Simulation summary

Crystal, Symmetry, Method, Result
MgZrPt2Zn2, P-3m1, r2SCAN, unscreened plasma energy of free electrons 5.65 eV; least unscreened plasma energy over polarisations 4.89 eV; lowest plasmon 14.46 eV; plasmonic quality −ε1/ε2 at 633 nm 0.26; sunlight absorbed by an opaque piece 35 %; daylight through a 10 nm film 27 %
tetragonal GaZn4Zr5, P4/mmm, r2SCAN, unscreened plasma energy of free electrons 2.89 eV; least unscreened plasma energy over polarisations 2.18 eV; lowest plasmon 15.27 eV; sunlight absorbed by an opaque piece 45 %; daylight through a 10 nm film 17 %; width of hyperbolic range 0.00 eV
orthorhombic indium(I) selenide, Cmcm, r2SCAN+rVV10, unscreened plasma energy of free electrons 3.86 eV; least unscreened plasma energy over polarisations 2.98 eV; lowest plasmon 13.06 eV; sunlight absorbed by an opaque piece 45 %; daylight through a 10 nm film 20 %; width of hyperbolic range 0.00 eV
cubic HfCo2Ge, Fm-3m, r2SCAN, unscreened plasma energy of free electrons 3.19 eV; lowest plasmon 19.36 eV; sunlight absorbed by an opaque piece 55 %; daylight through a 10 nm film 16 %; mean interband ε2 from 800 to 2500 nm 7.3
tetragonal Ir2RuMn, I4/mmm, r2SCAN, unscreened plasma energy of free electrons 5.18 eV; least unscreened plasma energy over polarisations 3.00 eV; plasmonic quality −ε1/ε2 at 633 nm 0.08; sunlight absorbed by an opaque piece 30 %; daylight through a 10 nm film 8 %; width of hyperbolic range 0.00 eV
tetragonal TiZrAs, I4/mmm, r2SCAN, unscreened plasma energy of free electrons 3.58 eV; least unscreened plasma energy over polarisations 2.03 eV; lowest plasmon 19.09 eV; sunlight absorbed by an opaque piece 44 %; daylight through a 10 nm film 25 %; width of hyperbolic range 0.00 eV
MgPd4Ag, C2/m, r2SCAN, unscreened plasma energy of free electrons 4.90 eV; least unscreened plasma energy over polarisations 4.27 eV; plasmonic quality −ε1/ε2 at 633 nm 0.27; sunlight absorbed by an opaque piece 37 %; daylight through a 10 nm film 27 %; width of hyperbolic range 0.00 eV
hexagonal WYGe3, P63/mmc, r2SCAN, unscreened plasma energy of free electrons 3.17 eV; least unscreened plasma energy over polarisations 2.45 eV; lowest plasmon 17.99 eV; sunlight absorbed by an opaque piece 47 %; daylight through a 10 nm film 20 %; width of hyperbolic range 0.00 eV
monoclinic molybdenum diarsenide, C2/m, r2SCAN, unscreened plasma energy of free electrons 2.80 eV; least unscreened plasma energy over polarisations 1.94 eV; lowest plasmon 21.79 eV; sunlight absorbed by an opaque piece 52 %; daylight through a 10 nm film 24 %; width of hyperbolic range 0.00 eV
orthorhombic RhZr3C, Cmcm, r2SCAN, unscreened plasma energy of free electrons 2.82 eV; least unscreened plasma energy over polarisations 2.17 eV; lowest plasmon 14.71 eV; plasmonic quality −ε1/ε2 at 633 nm 0.05; sunlight absorbed by an opaque piece 43 %; daylight through a 10 nm film 26 %
Y2Zn5Al, Cmcm, r2SCAN, unscreened plasma energy of free electrons 3.27 eV; least unscreened plasma energy over polarisations 2.52 eV; lowest plasmon 13.41 eV; plasmonic quality −ε1/ε2 at 633 nm 0.43; sunlight absorbed by an opaque piece 39 %; daylight through a 10 nm film 32 %
LaCu2Au4, I4/mmm, r2SCAN, unscreened plasma energy of free electrons 4.51 eV; least unscreened plasma energy over polarisations 4.39 eV; lowest plasmon 10.68 eV; plasmonic quality −ε1/ε2 at 633 nm 0.60; sunlight absorbed by an opaque piece 36 %; daylight through a 10 nm film 32 %
rhombohedral AmYbO4, R-3m, r2SCAN, unscreened plasma energy of free electrons 1.71 eV; least unscreened plasma energy over polarisations 0.43 eV; lowest plasmon 14.55 eV; sunlight absorbed by an opaque piece 74 %; daylight through a 10 nm film 60 %; width of hyperbolic range 0.02 eV
orthorhombic Pd4Y3Si4, Immm, r2SCAN, unscreened plasma energy of free electrons 3.05 eV; least unscreened plasma energy over polarisations 2.66 eV; lowest plasmon 16.17 eV; sunlight absorbed by an opaque piece 52 %; daylight through a 10 nm film 27 %; width of hyperbolic range 0.00 eV
cubic Al16Ni7Zr6, Fm-3m, r2SCAN, unscreened plasma energy of free electrons 2.46 eV; lowest plasmon 17.70 eV; sunlight absorbed by an opaque piece 45 %; daylight through a 10 nm film 17 %; mean interband ε2 from 800 to 2500 nm 28
rhombohedral In2RuNiLa6, R-3, r2SCAN, unscreened plasma energy of free electrons 2.86 eV; lowest plasmon 10.98 eV; plasmonic quality −ε1/ε2 at 633 nm 0.11; sunlight absorbed by an opaque piece 42 %; daylight through a 10 nm film 25 %; width of hyperbolic range 0.00 eV
tetragonal GaTaMn2, P4/mmm, r2SCAN, unscreened plasma energy of free electrons 3.05 eV; least unscreened plasma energy over polarisations 1.39 eV; lowest plasmon 19.36 eV; sunlight absorbed by an opaque piece 47 %; daylight through a 10 nm film 20 %; width of hyperbolic range 0.00 eV
tetragonal BiInPd5, P4/mmm, r2SCAN, unscreened plasma energy of free electrons 3.77 eV; least unscreened plasma energy over polarisations 3.36 eV; lowest plasmon 9.49 eV; plasmonic quality −ε1/ε2 at 633 nm 0.62; sunlight absorbed by an opaque piece 34 %; daylight through a 10 nm film 23 %
tetragonal AlTiRu2, P4/mmm, r2SCAN, unscreened plasma energy of free electrons 5.26 eV; least unscreened plasma energy over polarisations 4.70 eV; lowest plasmon 16.78 eV; sunlight absorbed by an opaque piece 47 %; daylight through a 10 nm film 18 %; width of hyperbolic range 0.00 eV
trigonal Al2Cu3Pt4, P-3m1, r2SCAN, unscreened plasma energy of free electrons 5.78 eV; least unscreened plasma energy over polarisations 4.08 eV; lowest plasmon 20.41 eV; plasmonic quality −ε1/ε2 at 633 nm 0.60; sunlight absorbed by an opaque piece 35 %; daylight through a 10 nm film 31 %
hexagonal Ti4AsN3, P63/mmc, r2SCAN, unscreened plasma energy of free electrons 2.80 eV; lowest plasmon 16.13 eV; plasmonic quality −ε1/ε2 at 633 nm 0.72; sunlight absorbed by an opaque piece 34 %; daylight through a 10 nm film 28 %; width of hyperbolic range 0.00 eV
tetragonal Ga4AgBa2Si3, P-4m2, r2SCAN, unscreened plasma energy of free electrons 3.83 eV; least unscreened plasma energy over polarisations 1.50 eV; lowest plasmon 12.37 eV; plasmonic quality −ε1/ε2 at 633 nm 0.14; sunlight absorbed by an opaque piece 40 %; daylight through a 10 nm film 21 %
orthorhombic TiHf2C3, Pnma, r2SCAN, unscreened plasma energy of free electrons 3.37 eV; least unscreened plasma energy over polarisations 3.29 eV; lowest plasmon 16.57 eV; sunlight absorbed by an opaque piece 51 %; daylight through a 10 nm film 30 %; width of hyperbolic range 0.00 eV
cubic Rh3Ru, Pm-3m, r2SCAN, unscreened plasma energy of free electrons 9.02 eV; lowest plasmon 9.37 eV; plasmonic quality −ε1/ε2 at 633 nm 0.95; sunlight absorbed by an opaque piece 17 %; daylight through a 10 nm film 8 %; mean interband ε2 from 800 to 2500 nm 75